Simulation summary

compound  system  theory  remark  ¹⁷O quadrupole coupling C_Q (eQV_zz/h) [MHz]
low-density a-InGaZnO4 (ρ = 5.53 g/cm³)  O atom (bonded to 2 In and 1 Ga; 3.34 Å from the defect) at an O vacancy (charge 0; the missing O was bonded to 1 In and 2 Ga; nearest metals Ga at 1.6 Å, In at 1.7 Å, Ga at 2.5 Å, Zn at 3.0 Å and Ga at 3.5 Å)  HSE06 on r²SCAN geometries  such values missed their lab check; a learned potential made the glass  4.86